With r2SCAN meta-GGA, we obtain for Mg<sub>2</sub>AgTlF<sub>6</sub> (space group Fm-3m, no. 225) an E<sub>f</sub> of -2.91 eV per atom.